{"compound": "gas-phase reaction Si(NMe2)3(OEt) → Si(NMe2)2(OEt) + NMe2", "method": "PBE0-D3(BJ)", "Si-N distance to the leaving ligand in the reactant [Å]": 1.718, "total Wiberg-Mayer bond order to the leaving ligand": 0.82, "relaxed force constant of the bond that breaks [N/m]": 420, "Bader charge on the leaving ligand in the reactant [e]": -0.79, "electronic dissociation energy to unrelaxed fragments [kJ/mol]": 419}
{"compound": "gas-phase ion-pair formation e⁻ + Si(OMe)3(OAc) → Si(OMe)2(OAc)⁺ + OCH3⁻ + e⁻", "method": "r²SCAN-D4//ωB97X-D3(BJ)", "remark": "not checked against measurements", "thermochemical threshold energy at 0 K [eV]": 8.91}
{"compound": "amorphous-phase InGaZnO4", "system": "In atom (with a share of the trapped electrons; neighbours O at 2.24, 2.32, 2.33 and 2.45 Å; nearest metal Ga at 3.06 Å; 3.96 Å from the defect) at an O vacancy holding one H (charge -1; as H on metal; the missing O was bonded to 2 In and 1 Ga; nearest metals Ga at 2.1 Å, Ga at 2.3 Å, In at 2.6 Å, In at 2.8 Å and In at 3.5 Å)", "method": "r2SCAN", "remark": "such values missed their lab check, which had only other elements; a learned potential made the glass; it may ionize in a larger cell; metals trap two of the electrons, and in HSE06 such forms are almost never as stable as charge +1", "quadrupole coupling C_Q of ¹¹⁵In [MHz]": -160, "field-gradient asymmetry η": 0.29}
{"compound": "AlMeCl2 adsorbed on bare C54-TiSi2(001)", "system": "coverage 0.64 per nm², intact", "method": "r²SCAN+rVV10", "remark": "the thin slab distorts; the surface is metastable, as it has a lower form; at best metastable, as a reacted form is lower in r2SCAN+rVV10", "net Bader charge on the adsorbate [e]": -0.08, "work function change on adsorption [eV]": 0.21}
{"compound": "the gas-phase reaction NbCl4 → NbCl3 + Cl", "method": "rev-vdW-DF2//PBE0-D3(BJ)", "remark": "not checked against measurements", "reaction enthalpy at 298 K [kJ/mol]": 423.3}
{"compound": "reaction 1/2 [CoCl2]2(g) + 6 SiH3Cl(g) → CoSi2(s) + 4 SiCl2(g) + 9 H2(g)", "method": "ωB97M-V with measured sublimation enthalpies and rev-vdW-DF2's formation energy of the solid", "remark": "this method missed its lab check", "reaction enthalpy at 298 K [eV]": 2.02}
{"compound": "gas-phase reaction WCp2H2 + HF → WCpH2F + CpH", "method": "CCSD(T)//PBE0-D3(BJ)", "remark": "not checked against measurements", "reaction enthalpy at 298 K [kJ/mol]": 132.5}
{"compound": "polar orthorhombic (Pca21) ZrO2 with Lu on 6.25% of the cation sites and compensating vacancies on 1.56% of the O sites", "system": "stress-free, single Zr30Lu2O63 special quasirandom structure, collective polarization reversal through the Pbcm intermediate with oxygen crossing the cation planes", "method": "r2SCAN", "remark": "not checked against measurements", "switching barrier [meV per formula unit]": 147.9, "energy of the reversed state relative to the start, with the dopants left in place [meV per formula unit]": 2.0, "spontaneous polarization (half the charge switched along c) [μC/cm²]": 67.6}
{"compound": "bare monoclinic HfO2(-111)", "system": "intact adsorbed AlMe2Cl, coverage 0.76 per nm²", "method": "r²SCAN on r²SCAN+rVV10 geometries", "shift of the vacuum level by the adsorbate (relative to the adsorbate-free surface) [eV]": 0.12}
{"compound": "NH2⁺ formation by elimination of neutral As(NH2) from gas-phase As(NH2)2⁺", "method": "ωB97M-V//ωB97X-D3(BJ)", "remark": "not checked against measurements; a ground state's spin is unsure", "dissociation energy at 0 K [eV]": 7.63}
{"compound": "a Ti vacancy in a stack of monoclinic HfO2(010) between TiN(001) electrodes", "system": "4.2 Å inside the electrode from interface 1, at a site bonded to 6 N, 9.4×10¹³ per cm²", "method": "LAK", "remark": "one site in one model; only its sign was checked against measurements", "shift of the electron barrier (positive if the effective work function rises) [eV]": -0.01}
{"compound": "gaseous GeH2(PH3)⁻", "system": "doublet, in loosely held pieces, anion of: dihydrido(phosphine)germanium", "method": "ωB97X-D3(BJ)", "shortest Ge-H distance [Å]": 1.616, "Ge-P distance [Å]": 4.027}
{"compound": "the gas-phase dissociative ionization e⁻ + MoH5 → MoH4⁺ (rearranged) + H + 2 e⁻", "method": "PBE0-D3(BJ)//ωB97X-D3(BJ)", "remark": "not checked against measurements", "thermochemical threshold energy at 0 K [eV]": 9.94}
{"compound": "a-InGaO (In:Ga = 3:1)", "system": "O atom (of a hydroxyl; neighbours Ga at 2.12 Å (which has 5 O), In at 2.23 Å (5 O), In at 2.25 Å (5 O); H at 0.989 Å; 0.99 Å from the defect) at interstitial H (charge +1; as a hydroxyl; nearest metals In at 2.4 Å, Ga at 2.6 Å, In at 2.7 Å, In at 2.9 Å and Ga at 3.2 Å)", "method": "r2SCAN", "remark": "such values missed their lab check; a learned potential made the glass", "quadrupole coupling C_Q of ¹⁷O [MHz]": -4.20, "field-gradient asymmetry η": 0.43}
{"compound": "amorphous Ga2O3", "system": "Ga atom (bonded to 5 O at 1.82 to 2.32 Å), defect-free, quenched sample 4", "method": "r2SCAN", "remark": "such values missed their lab check; a learned potential made the glass", "quadrupole coupling C_Q of ⁷¹Ga [MHz]": -24.3, "field-gradient asymmetry η": 0.54}
{"compound": "gas-phase dissociative ionization e⁻ + MoMeF2 → MoMeF + F⁺ + 2 e⁻", "method": "B2GP-PLYP-D3(BJ)//ωB97X-D3(BJ)", "remark": "not checked against measurements", "thermochemical threshold energy at 0 K [eV]": 22.81}
{"compound": "diamond cubic Si", "space_group": "Fd-3m", "system": "interstitial F, charge -1, atom: Si with 4 Si at 2.35 to 2.37 Å and 1 F at 2.75 Å, 2.8 Å from the defect", "method": "r²SCAN ΔSCF", "remark": "such values missed their lab check; one k-point can split like atoms by about 0.3 eV; the frozen core may make Si's shifts 10 to 20% too large", "core-level Si 2p binding-energy shift (relative to the perfect crystal) [eV]": -0.45, "initial-state part of the Si 2p shift (relative to the perfect crystal) [eV]": -0.44, "final-state (screening) part of the Si 2p shift (relative to the perfect crystal) [eV]": -0.01}
{"compound": "the reaction CH2CC* + O* → CHCC* + OH* on Rh(211)", "method": "r²SCAN+rVV10//rev-vdW-DF2", "remark": "not checked against measurements; the slab's lower magnetic state isn't used", "reaction energy (each species adsorbed separately) [eV]": 0.11}
{"compound": "gaseous CrO(OH)⁻", "system": "quintet, anion of: hydroxooxochromium", "method": "PBE0-D3(BJ)//ωB97X-D3(BJ)", "electronic energy of the triplet relative to the quintet [eV]": 0.48}
{"compound": "ZrO2:La,Al (antipolar Pbca, La = 6.25% of cations, Al = 6.25% of cations, compensating V_O = 3.12% of O sites)", "system": "fully relaxed, single Zr28La2Al2O62 SQS", "method": "r²SCAN+rVV10", "effective coordination number of O": 3.3, "mean bond length of O [Å]": 2.130}
{"compound": "lithium lanthanum germanide (LiLaGe2)", "space_group": "Pnma", "system": "after r2SCAN structural relaxation, unit cell with b < a < c", "method": "r²SCAN + Boltzmann transport with a constant mean free path", "remark": "not checked against measurements", "transverse orbital magnetoresistance Δρ/ρ (averaged over three axes, with field times mean free path at 100 T nm) [%]": 2.2, "transverse orbital magnetoresistance Δρ/ρ (averaged over three axes, with field times mean free path at 1000 T nm) [%]": 62, "longitudinal orbital magnetoresistance Δρ/ρ (averaged over three axes, with field times mean free path at 100 T nm) [%]": 0.71, "longitudinal orbital magnetoresistance Δρ/ρ (averaged over three axes, with field times mean free path at 1000 T nm) [%]": 16}
{"compound": "pair of neutral Nb and Hf atoms in vacuum", "system": "unrestricted formalism, lowest electronic state obtained", "method": "scalar-relativistic r²SCAN", "net number of unpaired spins (0.8 Å apart)": 1, "net number of unpaired spins (0.9 Å apart)": 1, "net number of unpaired spins (1 Å apart)": 1, "net number of unpaired spins (1.1 Å apart)": 1, "net number of unpaired spins (1.2 Å apart)": 1, "net number of unpaired spins (1.3 Å apart)": 1}
{"compound": "Si-alloyed polar Pca2₁ ZrO2 with Si on 3.12% of cation sites", "system": "zero external stress, one special quasi-random Zr31SiO64 cell, domain-wall-free switching with interchange of the spacer and polar layers", "method": "r²SCAN+rVV10", "mean travel of the anions relative to the cations [Å]": 0.513, "effective charge of an anion over its travel [e]": -1.96}
{"compound": "amorphous Ga-Zn oxide (Ga:Zn = 1:1)", "system": "O atom (bonded to 2 Ga and 1 Zn; 3.28 Å from the defect) at interstitial H (charge +1; as a hydroxyl; nearest metals Ga at 2.4 Å, Ga at 2.4 Å, Ga at 2.9 Å, Ga at 3.1 Å and Ga at 3.7 Å)", "method": "LAK on r²SCAN geometries", "remark": "such values missed their lab check; a learned potential made the glass", "quadrupole coupling C_Q of ¹⁷O [MHz]": 4.85}